Simulation summary

Task: estimate the HSE06 on r2SCAN geometries result for an In atom (bonded to 6 O at 2.10 to 2.37 Å) in amorphous InGaZnO4 quenched at 3 K/ps (melt-quench model no. 3, without defects) (remark: such values missed their lab check, which had only other elements; a learned potential made the glass).
Answer: quadrupole coupling C_Q of ¹¹⁵In 183 MHz